DFT results

DFT (r2SCAN) run on HfNi5 (Cmmm), +1.5% biaxial strain in the (100) plane finished: lattice constant a = 3.580 Å, lattice constant b = 10.87 Å, lattice constant c = 3.708 Å, density = 10.86 g/cm³, mean distance to the nearest neighbour = 2.490 Å, shortest distance from Hf to its first shell of neighbours = 2.577 Å
DFT (r2SCAN) run on CaSbO₂Cl (P2₁/m), biaxial ε_∥ = -2%, (001) plane finished: lattice constant a = 6.323 Å, lattice constant b = 3.941 Å, lattice constant c = 7.737 Å, density = 4.087 g/cm³, mean distance to the nearest neighbour = 2.211 Å, shortest distance from O to its first shell of neighbours = 1.965 Å
DFT (r2SCAN) run on ordered Si₁.₅Ge₀.₅C (Imm2) finished: lattice constant a = 3.242 Å, lattice constant b = 10.11 Å, lattice constant c = 4.808 Å, density = 3.812 g/cm³, mean distance to the nearest neighbour = 1.985 Å
hybrid DFT (HSE06) run on NaLiTeO₄ (I-4) finished: lattice constant a = 5.345 Å, density = 3.176 g/cm³, mean distance to the nearest neighbour = 1.915 Å, shortest distance from Te to its first shell of neighbours = 1.811 Å, longest distance from Te to its first shell of neighbours = 1.811 Å
DFT (r2SCAN) run on Ga₂S₃ (Imm2) finished: lattice constant a = 3.674 Å, lattice constant b = 11.13 Å, lattice constant c = 5.349 Å, density = 3.579 g/cm³, mean distance to the nearest neighbour = 2.249 Å [measured: Ga2S3 (monoclinic, wurtzite superstructure, Cc): density 3.77 g/cm³]
hybrid DFT (HSE06) run on Cd₃ZnSTe₃ (R3m) finished: lattice constant a = 4.443 Å, lattice constant c = 43.72 Å, density = 5.448 g/cm³, mean distance to the nearest neighbour = 2.667 Å, shortest distance from S to its first shell of neighbours = 2.543 Å, longest distance from S to its first shell of neighbours = 2.655 Å
hybrid DFT (HSE06) run on SrPbSn₂O₆ (Imm2) finished: lattice constant a = 5.738 Å, lattice constant b = 8.055 Å, lattice constant c = 5.786 Å, density = 7.803 g/cm³, mean distance to the nearest neighbour = 2.151 Å
DFT (r2SCAN) run on HfV₂N (P4/nmm) finished: lattice constant a = 3.172 Å, lattice constant c = 10.13 Å, density = 9.592 g/cm³, mean distance to the nearest neighbour = 2.217 Å
DFT (r2SCAN) run on ordered InTe₀.₅S₀.₅ (Pmn2₁) finished: lattice constant a = 4.211 Å, lattice constant b = 5.167 Å, lattice constant c = 11.05 Å, density = 5.377 g/cm³, mean distance to the nearest neighbour = 2.624 Å, shortest distance from S to its first shell of neighbours = 2.528 Å
DFT-PBEsol run on Pt₂Cu₃ (R-3m) finished: lattice constant a = 2.677 Å, lattice constant c = 31.57 Å, density = 14.77 g/cm³, mean distance to the nearest neighbour = 2.577 Å
DFT (r2SCAN) run on Ti2MoGeSi5 (C2) finished: lattice constant a = 4.718 Å, lattice constant b = 8.194 Å, lattice constant c = 6.516 Å, density = 5.335 g/cm³, mean distance to the nearest neighbour = 2.541 Å, β of the conventional cell = 90.04 °
hybrid DFT (HSE06) run on In2Al2P3As (R3m), +1.5% biaxial strain in the (0001) plane finished: lattice constant a = 4.113 Å, lattice constant c = 39.56 Å, density = 3.880 g/cm³, mean distance to the nearest neighbour = 2.452 Å, shortest distance from In to its first shell of neighbours = 2.534 Å, longest distance from In to its first shell of neighbours = 2.624 Å
DFT (r2SCAN) run on Sc₂ZnIn (P4/mmm) finished: lattice constant a = 3.418 Å, lattice constant c = 6.959 Å, density = 5.517 g/cm³, mean distance to the nearest neighbour = 2.937 Å, mean distance from Sc to its 13 nearest neighbours = 3.131 Å
DFT (r2SCAN) run on Mo₂Cr₃Fe (R-3m), under 8 GPa finished: lattice constant a = 4.651 Å, lattice constant c = 11.77 Å, density = 9.117 g/cm³, mean distance to the nearest neighbour = 2.470 Å, shortest distance from Cr to its first shell of neighbours = 2.326 Å, longest distance from Cr to its first shell of neighbours = 2.378 Å
DFT (r2SCAN) run on TiVW (P3m1) finished: lattice constant a = 4.367 Å, lattice constant c = 2.760 Å, density = 10.30 g/cm³, mean distance to the nearest neighbour = 2.654 Å
DFT (r2SCAN) run on Ag₂GaAlO₄ (I-4) finished: lattice constant a = 5.043 Å, lattice constant c = 8.233 Å, density = 5.972 g/cm³, mean distance to the nearest neighbour = 1.929 Å
DFT-PBEsol run on SrPtAgGe2 (I-4m2) finished: lattice constant a = 4.420 Å, lattice constant c = 10.29 Å, density = 8.852 g/cm³, mean distance to the nearest neighbour = 2.722 Å
hybrid DFT (HSE06) run on CsLiMnTe₂ (I-4m2) (remark: not the ground state) finished: lattice constant a = 4.614 Å, lattice constant c = 15.73 Å, density = 4.463 g/cm³, mean distance to the nearest neighbour = 3.040 Å, mean distance from Li to its 4 nearest neighbours = 2.794 Å
DFT (r2SCAN) run on BeO (P4₂/mnm), biaxial ε_∥ = +2%, (110) plane finished: lattice constant a = 4.636 Å, lattice constant c = 2.739 Å, density = 2.824 g/cm³, mean distance to the nearest neighbour = 1.636 Å, shortest distance from O to its first shell of neighbours = 1.628 Å, longest distance from O to its first shell of neighbours = 1.688 Å [measured: unstrained BeO (beta, tetragonal, P42/mnm): density 2.69 g/cm³; unstrained BeO (β, P42/mnm): a = 4.75, c = 2.74 Å]
DFT (r2SCAN) run on MgCuAl (Imma), under 20 GPa finished: lattice constant a = 4.854 Å, lattice constant b = 4.931 Å, lattice constant c = 6.664 Å, density = 4.782 g/cm³, mean distance to the nearest neighbour = 2.516 Å, shortest distance from Al to its first shell of neighbours = 2.402 Å
r2SCAN+D3(BJ) run on Pt₂S₂SeTe (P1) finished: lattice constant a = 3.734 Å, lattice constant b = 6.256 Å, lattice constant c = 6.273 Å, density = 9.044 g/cm³, mean distance to the nearest neighbour = 2.480 Å, mean distance from Pt to its 6 nearest neighbours = 2.506 Å
r2SCAN+rVV10 run on BP (P-6m2) finished: lattice constant a = 3.202 Å, lattice constant c = 7.388 Å, density = 2.115 g/cm³, mean distance to the nearest neighbour = 1.849 Å, shortest distance from P to its first shell of neighbours = 1.849 Å, longest distance from P to its first shell of neighbours = 1.849 Å [measured: BP (sphalerite, F-43m): density 2.97 g/cm³ (theoretical (X-ray) density)]
r2SCAN+rVV10 run on Hf₂Pt₂Se₇Te (P3m1), under 8 GPa finished: lattice constant a = 3.699 Å, lattice constant c = 21.15 Å, density = 9.461 g/cm³, mean distance to the nearest neighbour = 2.573 Å, shortest distance from Se to its first shell of neighbours = 2.482 Å, longest distance from Se to its first shell of neighbours = 2.645 Å
DFT (r2SCAN) run on BaCuSnSb (Cmcm) finished: lattice constant a = 4.807 Å, lattice constant b = 18.85 Å, lattice constant c = 4.863 Å, density = 6.652 g/cm³, mean distance to the nearest neighbour = 2.901 Å